First-principles data

compound  space group  system  theory  remark  ΔEf [eV/atom]
PbMgLa2  Fm-3m, cubic  -  AM05  -  -0.4
CoCeGeH  P4/nmm, tetragonal  -  GGA-PBEsol  -  -0.7
BaSrAu2As2  P-6m2  2 + 2 superlattice  optPBE-vdW  -  -1.0
NbTi  Pmmn, orthorhombic  -  r2SCAN+SOC  doubtful: it includes the strain energy of another functional's geometry  0.1